monoclinic ordered Ge0.75Si0.25C (Cm) / HSE12 / computed smallest direct gap: 0.673 eV
monoclinic PbSn5Se6 (lead tin selenide) (C2/m), (010) face, 12.7 Å thick layer / DFT-PBEsol / computed smallest direct gap: 0.481 eV
RbIn4I5 (rubidium indium iodide), (100) film, ~11 Å thick ({310} of the parent cubic lattice), outermost In replaced by Li / DFT (LDA) / computed smallest direct gap: 1.983 eV
monoclinic Sc4N2Se3 (C2/m), (010) face, 7.3 Å thick layer / DFT-r2SCAN / computed smallest direct gap: 1.812 eV
rhombohedral BeZn4S3Te2 (R3m), (11-20) face, 5.9 Å thick layer / HSE12s / computed smallest direct gap: 2.525 eV
monoclinic TiSn4S9Se (Cm), sheet, 1-layer-thick film / DFT (LDA) / computed smallest direct gap: 0.565 eV
monoclinic aluminum arsenate (AlAsO4) (P21) / DFT-r2SCAN / computed smallest direct gap: 5.060 eV
trigonal Ba2CdZnO2S2 (P3m1), (11-20) face, 8.2 Å thick layer / HISS / computed smallest direct gap: 3.881 eV
K2HF (R-3m) / DFT-r2SCAN / computed smallest direct gap: 4.865 eV
monoclinic Bi3Te2Se2 (C2/m), (110) face, 8.3 Å thick layer / DFT-r2SCAN / computed smallest direct gap: 0.248 eV
rhombohedral In3Ga2PSb4 (R3m), (11-20) face, 8.8 Å thick layer / DFT-PBEsol / computed smallest direct gap: 0.799 eV
orthorhombic KGeNO (Pca21), (100) face, 8.6 Å thick layer / r2SCAN+rVV10 / computed smallest direct gap: 2.688 eV
RbHg2InTe4 (I222), (010) surface, 13.2 Å film / DFT-HSE06 / computed smallest direct gap: 2.447 eV
monoclinic lead zirconate (PbZrO3) (P21/c), (110) face, 8.7 Å thick layer / DFT-HSE06 / computed smallest direct gap: 3.134 eV
InAl2PSb2 (P3m1), (11-20) surface, 10.7 Å film / HISS / computed smallest direct gap: 1.624 eV
BeCdSe2 (Pna21), (100) surface, 13.5 Å film / DFT-PBEsol / computed smallest direct gap: 1.948 eV
cubic Ba2MgH6 (barium magnesium hydride) (Fm-3m), (111) face, 13.8 Å thick layer / DFT-PBEsol / computed smallest direct gap: 2.555 eV
tetragonal ordered Sc0.2In0.8N (I4/m), (100) face, 10.9 Å thick layer / DFT-r2SCAN (remark: doubtful: the gap is so narrow that the bands may be crossed or inverted) / computed smallest direct gap: 0.762 eV
monoclinic Ca2LaTaO6 (calcium lanthanum tantalum oxide) (C2/m), (010) face, 8.8 Å thick layer / DFT-HSE06 (remark: doubtful: the cells may differ in a second way, such as a distortion that only some of them made, so their differences needn't come from the stated change) / computed smallest direct gap: 3.735 eV
monoclinic ordered Sc0.5Ga0.5N (Cm), (010) face, 5.1 Å thick layer / DFT-HSE06 / computed smallest direct gap: 2.550 eV
LiBi3O4At2 (Amm2), (110) surface, 7.9 Å film / DFT-PBEsol / computed smallest direct gap: 1.147 eV
triclinic Pb7S2Se2Te3 (P-1), (100) face, 8.9 Å thick layer / HISS+SOC / computed smallest direct gap: 0.605 eV
cubic francium astatide (FrAt) (Pm-3m) / DFT-HSE06 / computed smallest direct gap: 3.475 eV
triclinic HgPF6Br (P1), sheet, 1-layer-thick film / HSE06+D3 / computed smallest direct gap: 3.852 eV